WReS2Te2 [P-6m2] by PBE => density of states within about 0.2 eV of the Fermi level 0.337 states/eV per atom
TiMoN$_{2}$ [P6$_{3}$/mmc, #194], -2% biaxial strain in the (0001) plane by PBE => density of states within about 0.2 eV of the Fermi level 0.579 states/eV per atom, energy relative to the unstrained cell 16.91 meV/atom, mean in-plane stress, positive in tension -14.21 GPa
TaPF [P3m1, #156], +2% uniaxial strain along [1-100] by PBEsol => density of states within about 0.2 eV of the Fermi level 0.674 states/eV per atom, mean Fermi velocity 3.626 10⁵ m/s
rock-salt hafnium carbide [Fm$\bar{3}$m, #225], +1.5% uniaxial strain along [001] by r2SCAN => density of states within about 0.2 eV of the Fermi level 0.119 states/eV per atom, energy relative to the unstrained cell 3.925 meV/atom, uniaxial stress, positive in tension 6.747 GPa